Formula & Symmetry & Case & Method & Remark & Result \\
\hline
P4Sb & #10 & - & r2SCAN+rVV10 & - & mass per unit volume 3.69 g/cc; energy relative to competing phases 59 meV atom⁻¹; cohesion energy 3.34 eV/atom; Fermi-level density of states 0.15 per eV per atom \\
sulvanite-type Cu3NbS4 & P-43m & no spin & HSE06 & - & calculated bandgap energy 2.68 eV \\
La5Ni2Si3 & #6 & - & r²SCAN & the magnetic order is undecided & magnetic moment 0.03 Bohr magnetons per atom \\
GaInO5Sr2 & #46 & - & HSEsol & - & magnetic moment 0.00 Bohr magnetons per atom \\